DFT results

YRuBN [P4/nmm] by DFT (r2SCAN) => g(EF) 0.34 per eV per atom
rhombohedral Sc3HfNi8 [R3m, No. 160] by DFT (r2SCAN) => g(EF) 0.78 per eV per atom
tetragonal ordered Ba0.75Sr0.25Zn [P4/mmm, No. 123] by DFT (r2SCAN) => g(EF) 0.70 per eV per atom
orthorhombic Pt2SnSb [Pmma, No. 51] by DFT (r2SCAN) => g(EF) 0.43 per eV per atom
tetragonal Fe3Rh2 [I4/mmm, No. 139] by DFT (r2SCAN) => g(EF) 0.71 per eV per atom
CuAu-I-type platinum manganese by DFT (r2SCAN) => g(EF) 0.088 per eV per atom
orthorhombic ScMgAl2 [Cmcm, No. 63] by DFT (r2SCAN) => g(EF) 0.32 per eV per atom
tetragonal Ca2Pd3AuSn4 [P-4m2, No. 115] by DFT (r2SCAN) => g(EF) 0.40 per eV per atom
orthorhombic BaAuSn4 [Cmcm, No. 63] by DFT (r2SCAN) => g(EF) 0.47 per eV per atom
tetragonal ErMn2Si2 [I4/mmm, No. 139] by DFT (r2SCAN) => g(EF) 0.37 per eV per atom
Sc2NiAu3 [P4mm] by DFT (r2SCAN) => g(EF) 0.48 per eV per atom
tetragonal Nb5PdAu4 [P4/mmm, No. 123] by DFT (r2SCAN) => g(EF) 0.73 per eV per atom
trigonal SrMg2Au2In [P-3m1, No. 164] by DFT (r2SCAN) => g(EF) 0.36 per eV per atom
rhombohedral Nb3Mo3SnSi [R3, No. 146] by DFT (r2SCAN) => g(EF) 0.38 per eV per atom
CaPtZn2Si [Imm2] by DFT (r2SCAN) => g(EF) 0.42 per eV per atom
monoclinic Y6Sb3AsS2 [C2/m, No. 12] by r²SCAN+rVV10 => g(EF) 0.29 per eV per atom